BEEF-vdW run on La4H8Br3Cl [No. 6] finished: ΔHf = -1.2 eV atom⁻¹
DFT-PBEsol run on A15 Nb3Ga [Pm-3n] finished: ΔHf = -0.2 eV atom⁻¹
SevenNet-0 (machine-learned potential) run on MgZrPtAg [No. 216] finished: ΔHf = -0.6 eV atom⁻¹
DFT (LDA) run on Sc3AsS2 [No. 164] (remark: doubtful: it includes the strain energy of another functional's geometry) finished: ΔHf = -2.0 eV atom⁻¹
DFT-r2SCAN run on Ti4C2SnPb [No. 10] finished: ΔHf = -0.7 eV atom⁻¹
DFT-r2SCAN run on Cs2ThI6 [No. 164] finished: ΔHf = -1.8 eV atom⁻¹
DFT-PBEsol run on ordered Hf0.5Ti0.5NbO4 [No. 35] finished: ΔHf = -2.9 eV atom⁻¹
DFT-r2SCAN run on CoPdCuSn [P3m1] finished: ΔHf = 0.3 eV atom⁻¹
optB88-vdW run on ordered Ba0.5Sr0.5ZnSn [No. 164] (remark: doubtful: it includes the strain energy of another functional's geometry) finished: ΔHf = -0.6 eV atom⁻¹
DFT (LDA) run on SrCa2Te3 [No. 164] (remark: doubtful: it includes the strain energy of another functional's geometry) finished: ΔHf = -1.8 eV atom⁻¹
DFT-PBEsol run on CuSbSe [No. 62] finished: ΔHf = -0.1 eV atom⁻¹
DFT-HSE06 run on Bi6TeO12 [No. 148] finished: ΔHf = -1.1 eV atom⁻¹
DFT-r2SCAN run on RuCo3Ni3 [R3m] (remark: doubtful) finished: ΔHf = 0.1 eV atom⁻¹
DFT-HSE06 run on Mg6Bi2N [Fm-3m] finished: ΔHf = -0.4 eV atom⁻¹
MACE-MPA-0 (machine-learned potential) run on Mg4Sc5Al [P4/mmm] finished: ΔHf = -0.1 eV atom⁻¹
MACE-MPA-0 (machine-learned potential) run on Ti5CrSi2 [No. 115] finished: ΔHf = -0.5 eV atom⁻¹
AM05 run on Ti6NbMoCo4 [No. 139] finished: ΔHf = -0.3 eV atom⁻¹
vdW-DF run on Sc4In2O [No. 139] (remark: doubtful: it includes the strain energy of another functional's geometry) finished: ΔHf = -1.1 eV atom⁻¹
DFT (LDA) run on In2SnGeTe4 [P2/m] finished: ΔHf = -0.2 eV atom⁻¹
DFT-HSE06 run on Rb2CuTaSe4 [Fddd] finished: ΔHf = -1.1 eV atom⁻¹
OFR2 run on SrS6 [No. 15] finished: ΔHf = -0.6 eV atom⁻¹
OFR2 run on FeNiRh4S8 [No. 216] (remark: doubtful: it includes the strain energy of another functional's geometry) finished: ΔHf = -0.6 eV atom⁻¹
DFT-HSE06 run on Ba6PdAg5 [Cmmm] (remark: doubtful: it includes the strain energy of another functional's geometry) finished: ΔHf = -0.3 eV atom⁻¹
DFT-HSE06 run on AgAuLiPO4 [No. 82] (remark: doubtful: it includes the strain energy of another functional's geometry) finished: ΔHf = -1.5 eV atom⁻¹